Computed values

gas-phase dissociation TiCpH2 → TiH2 + Cp by B2GP-PLYP-D3(BJ)//ωB97X-D3(BJ) (remark: not checked against measurements) -> BDE at 0 K 4.22 eV
gaseous Ta(OEt)2, name: diethoxotantalum by ωB97M-V without VV10//ωB97X-D3(BJ) (remark: a ground state's spin is unsure) -> μ 0.73 D
a 4-atom Ir cluster on bare β-Si3N4(0001), lowest form found, unreacted with the surface by PBEsol (remark: the same calculation in r2SCAN+rVV10 missed its lab check; the surface is metastable, as it has a lower form) -> island binding energy per atom with respect to well-separated adatoms (> 0 if bound) 0.15 eV, ΔE for detaching one adatom to infinite separation on the surface -0.31 eV, energy per atom relative to the bulk metal 1.36 eV, average binding energy per atom of the supported cluster, free-atom reference (positive = bound) 7.01 eV, energy to split into supported clusters of 2 and 2 atoms -0.70 eV
gas-phase reaction HfCl → Hf + Cl by ωB97M-V//PBE0-D3(BJ) (remark: not checked against measurements; spin-orbit coupling is treated only roughly) -> enthalpy of bond dissociation at 298 K 470.3 kJ/mol, reaction Gibbs energy, Δ<sub>r</sub>G, at T = 298 K and p = 1 bar 442 kJ/mol, reaction Gibbs energy, Δ<sub>r</sub>G, at T = 500 K and p = 1 bar 422 kJ/mol, reaction Gibbs energy, Δ<sub>r</sub>G, at T = 700 K and p = 1 bar 402 kJ/mol
Cl_Ni at the (011) twin boundary of MnP-type NiSi, one solute per 0.66 nm² of boundary area by RPBE (remark: not checked against measurements; a lower, rearranged form isn't counted) -> free-surface minus interface segregation energy per solute atom (Rice-Wang, negative = embrittling), with the most stable site on either fracture surface -4.77 eV
gaseous Co(CO)2(NO)(N2), name: dicarbonyl(dinitrogen)(nitrosyl)cobalt by PBE0-D3(BJ)//ωB97X-D3(BJ) (remark: not checked against measurements) -> first adiabatic ionization energy 7.64 eV, EA (vertical) 0.63 eV, adiabatic EA (anion relaxes to weakly associated fragments) 1.27 eV, vertical detachment energy of the anion (weakly bound fragments) 2.13 eV
Cu(111) with adsorbed CH<sub>3</sub>N(CH<sub>2</sub>)NH<sub>2</sub> by rev-vdW-DF2 (remark: this method missed its lab check) -> ΔE<sub>f</sub> (vs. CH<sub>4</sub>(g), NH<sub>3</sub>(g), H<sub>2</sub>(g)) 3.27 eV
surface reaction Ti(NH<sub>2</sub>)F<sub>2</sub>_ads → Ti(NH<sub>2</sub>)F_ads + F_ads on TiN(100), N/Ti termination by r²SCAN+rVV10//rev-vdW-DF2 (remark: the same calculation in rev-vdW-DF2 missed its lab check) -> reaction barrier measured from the adsorbed reactant 1.44 eV